| formula | system | method | remark | result |
|---|---|---|---|---|
| single Cl-for-O substitution in an amorphous oxide with cation composition In:Ga:Zn = 2:2:1 | O site, original bond lengths 1.93 Å (Ga), 2.09 Å (In), 2.15 Å (Zn), 2.15 Å (In) | HSE06 (relaxed in HSE06) | a learned potential made the glass; not checked against measurements; one site in one model; one of its charges may have a lower form; includes a lasting rearrangement of the glass | transition level below conduction band (+1/-1) -0.44 eV |
| bond scission in a free AsCl2(NiPr2) molecule to form AsCl2 and NiPr2 | - | r²SCAN-D4//ωB97X-D3(BJ) | not checked against measurements | bond dissociation energy at 0 K 2.29 eV |